{"formula": "tetragonal Al2PbPtSr", "sg": "I4mm, #107", "xc": "r2SCAN+SOC", "enthalpy of formation [eV per atom]": -0.7}
{"formula": "trigonal CsHNaP", "sg": "P3m1, #156", "xc": "SG4", "lowest ω_opt(Γ) (< 0 if imaginary) [1/cm]": 82.52, "mean electronic dielectric constant ε∞": 4.929, "static refractive index n(0) averaged over directions": 2.220}